SrK₂P₄O₁₂ [I-4] / DFT (r2SCAN) / low-frequency dielectric constant: 5.9
CsVTeO6 [Imma] / DFT (r2SCAN) / cell volume per atom: 14.0 A^3/atom